Computed values

Lu2Ti2O7 (space group C2/m) by hybrid DFT (HSE06) → computed electronic band gap 5.55 eV
CaMnCmTiO6 (space group Pc) by r2SCAN+U → computed electronic band gap 0.39 eV
PmCl2F (space group #160) by hybrid DFT (HSE06) (remark: 4f levels left out) → computed electronic band gap 5.64 eV
Sc3MnMg2S8 (space group #12) by hybrid DFT (HSE06) → computed electronic band gap 0.85 eV
Pd8Mn2Sc (space group #12) by DFT (r2SCAN) → computed electronic band gap 0.00 eV
ordered Hg0.5Zn0.5S (space group #62) by hybrid DFT (HSE06) → computed electronic band gap 1.81 eV
NpSb2O6 (space group #12) by hybrid DFT (HSE06) → computed electronic band gap 2.01 eV
Bi3O4F (space group R-3m) by hybrid DFT (HSE06) → computed electronic band gap 3.35 eV